First-principles data

Q: What does PBEsol give for InGaAl2Sb4 (R3m)?
A: The lowest optical phonon at the zone centre (negative if imaginary) is 30.80 cm⁻¹.

Q: What does r2SCAN give for Bi2CaSr2 (Cmc21, No. 36) (remark: doubtful: it relaxed to a cell whose proportions differ from the given one's by over 8%)?
A: The lowest optical phonon at the zone centre (negative if imaginary) is 42.83 cm⁻¹.